formula  symmetry  case  method  remark  result
Ca3N2  P63/mmc  -  G0W0+BSE  -  50th-percentile optical transition energy 4.007 eV
CaCu2HfS4  I222  at 3 GPa  r2SCAN  -  50th-percentile optical transition energy 4.569 eV
CuNbO3  P21/c  +2% biaxial strain in the (001) plane  PBEsol  -  50th-percentile optical transition energy 3.136 eV; total energy per atom referenced to zero strain 6.216 meV per atom; average in-plane stress (tensile positive) 4.720 GPa
CoSiTa  F-43m  -  HSE06  -  50th-percentile optical transition energy 3.941 eV
PbBi2Ta2O9  I4/mmm  on the lattice of BaBi2Ta2O9  PBEsol  -  50th-percentile optical transition energy 5.816 eV
BrCl3CsFr3  Amm2  -  r2SCAN+rVV10  -  50th-percentile optical transition energy 10.85 eV
MgCdTe2  Amm2  +3% uniaxial strain along [010], other dimensions held  PBEsol  -  50th-percentile optical transition energy 4.397 eV; total energy per atom referenced to zero strain 2.564 meV per atom; uniaxial tensile stress (negative in compression) 0.899 GPa
Rb2Al2As2O  C2/m  -  r2SCAN  -  50th-percentile optical transition energy 5.354 eV
HfLaO6Sb  P312  +1% biaxial strain in the (11-20) plane, other dimensions held  PBEsol  -  50th-percentile optical transition energy 8.297 eV; total energy per atom referenced to zero strain 2.256 meV per atom; average in-plane stress (tensile positive) 2.868 GPa
Ba2ZnF6  I4/mmm  -  PBEsol  -  50th-percentile optical transition energy 12.54 eV
MgPbSnTe3  C2/m  C2 order with 57% unlike pairs  HSE06  doubtful: a label or description may not fit the structure that was computed  50th-percentile optical transition energy 2.858 eV; energy per atom referenced to the Imm2 atomic arrangement -5.575 meV per atom
CdI2-type S2Si  -  -  r2SCAN+D3(BJ)  -  50th-percentile optical transition energy 6.904 eV; E − E(I4/mcm) 82.65 meV per atom
CuIn2NaSe4  Fmm2  -  r2SCAN  -  50th-percentile optical transition energy 4.285 eV
CdPb3SSe3  Amm2  Amm2 order  M06  -  50th-percentile optical transition energy 3.974 eV
akimotoite (MgO3Si)  -  +1.5% biaxial strain in the (11-20) plane  PBEsol  -  50th-percentile optical transition energy 12.58 eV; total energy per atom referenced to zero strain 4.544 meV per atom; average in-plane stress (tensile positive) 5.739 GPa
Ge2InLaO7  C2/m  -  PBEsol  -  50th-percentile optical transition energy 8.955 eV